Calculations on AgRb3Cs2Sb2 in No. 160 with r2SCAN+rVV10, harmonic yield a max. phonon freq. (r2SCAN) of 195 cm^-1, a r2SCAN most negative phonon frequency (0 if no imaginary modes) of 0 cm^-1, a lowest zone-center optical phonon frequency from r2SCAN (imaginary modes shown as negative) of 35 cm^-1, a rubidium phonon band centre ω_av (r2SCAN) of 65 cm^-1, an RMS displacement of Rb along one axis at 0 K (r2SCAN) of 0.0598 angstrom and a mean force constant of Rb (r2SCAN) of 24 N/m.